{"formula": "tetragonal CuAg2In", "sg": "I4/mmm", "xc": "r²SCAN+rVV10", "formation energy [eV/atom]": 0.02}
{"formula": "trigonal ZrMoSe3Te", "sg": "P3m1", "xc": "rVV10", "formation energy [eV/atom]": -0.72}
{"formula": "tetragonal PtNiAgAl3", "sg": "P4mm", "xc": "DFT (PBEsol)", "formation energy [eV/atom]": -0.56}
{"formula": "monoclinic Ag2CuGaF6", "sg": "C2/m", "xc": "DFT-LDA", "remark": "doubtful: it includes the strain energy of another functional's geometry", "formation energy [eV/atom]": -1.74}
{"formula": "cubic ZrIrZnIn", "sg": "F-43m", "xc": "HSE06 hybrid DFT", "formation energy [eV/atom]": -0.57}
{"formula": "rhombohedral CoPt2NiSi2", "sg": "R3m", "xc": "DFT-LDA", "formation energy [eV/atom]": -0.55}
{"formula": "HfIr2In", "sg": "I4/mmm", "xc": "DFT (PBEsol)", "formation energy [eV/atom]": -0.64}
{"formula": "Ti3N4", "sg": "R-3m", "xc": "DFT (PBEsol)", "formation energy [eV/atom]": -1.40}
{"formula": "monoclinic TlInPBi", "sg": "Cc", "xc": "DFT (PBEsol)", "formation energy [eV/atom]": 0.10}
{"formula": "tetragonal PdNi2Ga", "sg": "P4/mmm", "xc": "DFT (PBEsol)", "formation energy [eV/atom]": -0.34}
{"formula": "hexagonal La2PdAgGe2", "sg": "P-6m2", "xc": "DFT (PBEsol)", "formation energy [eV/atom]": -0.79}
{"formula": "cubic RbPN2", "sg": "Fd-3m", "xc": "MACE-MPA-0 (machine-learned potential)", "formation energy [eV/atom]": -0.48}